Simulation summary

Compound & Symmetry & Case & Functional & Remark & Result & experimental value \\
\hline
orthorhombic CuInSnO$_{4}$ & Pmc2$_{1}$, #26 & at 7.5 GPa & TPSS & - & electronic density of states near the Fermi level (within about 0.4 eV) 0.183 states/eV per atom & - \\
orthorhombic Mo$_{3}$NbSe$_{8}$ & Pmm2, #25 & - & GFN1-xTB (tight binding) & - & electronic density of states near the Fermi level (within about 0.4 eV) 0.319 states/eV per atom; arithmetic mean of the Voigt and Reuss shear moduli 20.69 GPa; E$_{Hill}$ 54.06 GPa; Poisson's ratio (Voigt–Reuss–Hill average) 0.306 & - \\
orthorhombic platinum monogermanide & - & - & LAK & - & electronic density of states near the Fermi level (within about 0.4 eV) 0.235 states/eV per atom & - \\
orthorhombic La$_{2}$LuAl$_{3}$S$_{9}$ & Cmmm, #65 & at 6 GPa & GGA-PBE & - & electronic density of states near the Fermi level (within about 0.4 eV) 0.061 states/eV per atom & - \\
trigonal GeSiCSn & P3m1, #156 & - & GGA-PBE & - & electronic density of states near the Fermi level (within about 0.4 eV) 0.295 states/eV per atom & - \\
Sn2Si6C7Ge & P3m1 & +1.6% biaxial strain in the (0001) plane & GGA-PBE & - & electronic density of states near the Fermi level (within about 0.4 eV) 0.093 states/eV per atom; average in-plane stress (σ$_{xx}$ + σ$_{yy}$)/2 (tensile > 0) 4.789 GPa & - \\
hexagonal CoAg & P6$_{3}$/mmc, #194 & FM state & SCAN & - & electronic density of states near the Fermi level (within about 0.4 eV) 0.590 states/eV per atom; spin polarisation near the Fermi level -54.60 %; largest local spin magnetic moment μ$_{spin}$ 2.056 μB & - \\
Ta3AlC2 & P63/mmc & -2% biaxial strain in the (0001) plane & WC & - & electronic density of states near the Fermi level (within about 0.4 eV) 0.159 states/eV per atom & - \\
trigonal Co$_{6}$Pd & P-3m1, #164 & -1.5% isotropic strain within the (0001) plane & GGA-PBEsol & doubtful & electronic density of states near the Fermi level (within about 0.4 eV) 0.950 states/eV per atom; spin polarisation near the Fermi level -49.83 % & - \\
MoAl12 & Im-3 & +1.5% shear strain between [110] and [001] & GGA-PBEsol & - & electronic density of states near the Fermi level (within about 0.4 eV) 0.321 states/eV per atom; strain energy 0.584 meV/atom; shear stress 0.807 GPa & - \\
orthorhombic ordered Ta$_{0.125}$Nb$_{0.875}$C & Fmm2, #42 & in the unit cell of TaNb$_{7}$N$_{8}$ & revTPSS & - & electronic density of states near the Fermi level (within about 0.4 eV) 0.711 states/eV per atom & - \\
Ta4NbVN6 & P-6 & at 7.5 GPa & AM05 & - & electronic density of states near the Fermi level (within about 0.4 eV) 0.195 states/eV per atom & - \\
W5MoN6 & Imm2 & +4.5% biaxial strain in the (001) plane, other dimensions held & GGA-PBEsol & - & electronic density of states near the Fermi level (within about 0.4 eV) 0.432 states/eV per atom; strain energy 95.11 meV/atom; average in-plane stress (σ$_{xx}$ + σ$_{yy}$)/2 (tensile > 0) 29.71 GPa & - \\
tetragonal ordered Ta$_{2.5}$Nb$_{2.5}$Si$_{3}$ & I-4, #82 & - & GGA-PBE & - & electronic density of states near the Fermi level (within about 0.4 eV) 0.398 states/eV per atom & - \\
RuCo2NiSi8 & C2/m & +1% biaxial strain in the (010) plane & revPBE & doubtful: the average over energy may be far from the value at the Fermi level itself, and can even change the other way & electronic density of states near the Fermi level (within about 0.4 eV) 0.394 states/eV per atom & - \\
W3Mo2Si10 & C2/m & +1% uniaxial strain along [001] & vdW-DF-C09 & - & electronic density of states near the Fermi level (within about 0.4 eV) 0.120 states/eV per atom & - \\
NbWTa2S3Te3Se2 & P3m1 & -2% biaxial strain in the (0001) plane & rVV10 & - & electronic density of states near the Fermi level (within about 0.4 eV) 0.671 states/eV per atom; strain energy 10.41 meV/atom; average in-plane stress (σ$_{xx}$ + σ$_{yy}$)/2 (tensile > 0) -3.553 GPa & - \\
monoclinic Pt$_{3}$Co$_{5}$Si$_{8}$ & Cm, #8 & - & r²SCAN & - & electronic density of states near the Fermi level (within about 0.4 eV) 0.239 states/eV per atom & - \\
orthorhombic Hf$_{2}$WVO$_{8}$ & Cmmm, #65 & - & r²SCAN & - & electronic density of states near the Fermi level (within about 0.4 eV) 0.297 states/eV per atom; spin polarisation near the Fermi level 73.22 %; largest local spin magnetic moment μ$_{spin}$ 1.929 μB & - \\
roaldite (tetrairon mononitride) & - & FM state & rSCAN & - & electronic density of states near the Fermi level (within about 0.4 eV) 0.687 states/eV per atom; spin polarisation near the Fermi level -73.95 %; largest local spin magnetic moment μ$_{spin}$ 3.042 μB & Fe4N (Pm-3m): ordered moment 2 μB (for Fe, face-centre site next to N, approximate) \\
monoclinic TiTaCo$_{2}$Si$_{2}$ & P2$_{1}$/m, #11 & - & r²SCAN & - & electronic density of states near the Fermi level (within about 0.4 eV) 0.601 states/eV per atom & - \\
parkerite-type Ni$_{3}$Bi$_{2}$S$_{2}$ & - & - & GGA-PBE & - & electronic density of states near the Fermi level (within about 0.4 eV) 0.388 states/eV per atom & - \\
tetragonal HfNbGe$_{2}$O$_{8}$ & P-4m2, #115 & in the unit cell of HfNbTi$_{2}$O$_{8}$ & LDA & - & electronic density of states near the Fermi level (within about 0.4 eV) 0.167 states/eV per atom & - \\
tetragonal TiWNbCo$_{9}$ & P4mm, #99 & - & GGA-PBEsol & - & electronic density of states near the Fermi level (within about 0.4 eV) 1.089 states/eV per atom & - \\
ScNbFe4 & P-6m2 & - & r²SCAN & - & electronic density of states near the Fermi level (within about 0.4 eV) 0.595 states/eV per atom; spin polarisation near the Fermi level 6.35 %; largest local spin magnetic moment μ$_{spin}$ 2.439 μB & - \\
trigonal Ti$_{3}$Ta$_{3}$Al$_{2}$C$_{4}$ & P-3m1, #164 & +0.8% isotropic strain within the (11-20) plane & optB88-vdW & - & electronic density of states near the Fermi level (within about 0.4 eV) 0.300 states/eV per atom & - \\
monoclinic HfTa$_{2}$Nb$_{4}$N$_{7}$ & Cm, #8 & +1% biaxial strain parallel to (001), zero out-of-plane strain & GGA-PBE & - & electronic density of states near the Fermi level (within about 0.4 eV) 0.375 states/eV per atom; strain energy 4.484 meV/atom; average in-plane stress (σ$_{xx}$ + σ$_{yy}$)/2 (tensile > 0) 6.734 GPa & - \\
monoclinic PdPtGeSi & Pm, #6 & -3.6% [001] uniaxial strain & GGA-PBE & - & electronic density of states near the Fermi level (within about 0.4 eV) 0.284 states/eV per atom; strain energy 10.50 meV/atom; applied uniaxial stress (σ > 0 for tension) -5.907 GPa & - \\
orthorhombic CoNi$_{3}$Ge$_{2}$Si$_{2}$ & Pmm2, #25 & -1.2% [010] uniaxial strain & GGA-PBEsol & - & electronic density of states near the Fermi level (within about 0.4 eV) 0.379 states/eV per atom; strain energy 0.332 meV/atom; applied uniaxial stress (σ > 0 for tension) -0.320 GPa & - \\
monoclinic ZrTa$_{2}$C$_{3}$ & C2/m, #12 & chemically ordered, C2/m & LDA & - & electronic density of states near the Fermi level (within about 0.4 eV) 0.278 states/eV per atom; relative energy vs. Immm ordering -10.47 meV/atom & - \\
trigonal ordered Hf$_{0.5}$Ti$_{0.5}$N & P3m1, #156 & -1% [1-100] uniaxial strain & GGA-PBEsol & - & electronic density of states near the Fermi level (within about 0.4 eV) 0.345 states/eV per atom; strain energy 1.453 meV/atom; applied uniaxial stress (σ > 0 for tension) -4.253 GPa & - \\
orthorhombic Ti$_{2}$Pd$_{2}$GeSi & Pmn2$_{1}$, #31 & - & LDA & doubtful: the average over energy may be far from the value at the Fermi level itself, and can even change the other way & electronic density of states near the Fermi level (within about 0.4 eV) 0.507 states/eV per atom & - \\